First-principles data

## tetragonal (P42/nmc) HfO2 with Sc on 3.12% of the cation sites and V on 3.12% of the cation sites, stress-free, one quasi-random Hf30ScVO64 cell
r²SCAN+rVV10 results
remark: the cell is held, and may deform if free
Born effective charge Z* of Sc (average): 4.03 e
Born effective charge Z* of Hf (average): 5.29 e
Born effective charge Z* of V (average): 4.82 e
Born effective charge Z* of O (average): -2.62 e